PET-OMat-S (machine-learned potential) gives tellurium replacing antimony (next to 4 In) in AlIn5P3Sb3 (space group No. 8) (1 of 9 replaced) a substitution energy of -0.49 eV.
r²SCAN+rVV10 gives cobalt replacing ruthenium (8-fold site) in Ru4NbY3 (space group No. 123) (1 of 16 replaced) a substitution energy of 0.59 eV.
GGA-PBEsol predicts that Sc substituting for Ge in GeSe2 (space group I-42d) (1 in 10) has a substitution energy of -1.60 eV.
r²SCAN gives Se substituting for Si in tetragonal SiS2 (space group I-42d) (1 in 8) a substitution energy of 4.32 eV.
GGA-PBEsol gives Pb substituting for Sb in Rb2SbF5 (space group Cmcm) (1 in 4) (remark: doubtful: two programs disagree under PBEsol) a substitution energy of 2.11 eV.
vdW-DF2 predicts that tantalum replacing molybdenum in Mo3Mg2O8 (space group No. 186) (1 of 6 replaced) (remark: doubtful: it includes the strain energy of another functional's geometry) has a substitution energy of -1.74 eV.
HSE06 predicts that zinc replacing cadmium in Bi2CdRa2 (space group No. 15) (1 of 6 replaced) (remark: doubtful: it includes the strain energy of another functional's geometry) has a substitution energy of 0.07 eV.
AM05 gives silicon replacing carbon (next to 6 Nb) in MoNb2TaC2 (space group No. 156) (1 of 8 replaced) (remark: doubtful: it includes the strain energy of another functional's geometry) a substitution energy of 3.39 eV.
HSE06 gives S substituting for N in Ti3CAsN (space group P-3m1) (1 in 8) (remark: doubtful: it includes the strain energy of another functional's geometry) a substitution energy of 2.21 eV.
r²SCAN+SOC predicts that aluminum replacing tin in SnTe2 (space group No. 186) (1 of 8 replaced) (remark: doubtful: it includes the strain energy of another functional's geometry) has a substitution energy of -0.42 eV.
HSE06 predicts that germanium replacing aluminum in AlAgPdHf (space group No. 216) (1 of 8 replaced) has a substitution energy of 0.65 eV.
GGA-PBEsol predicts that chromium replacing copper in delafossite CuLaO2 (1 of 8 replaced) has a substitution energy of 0.86 eV.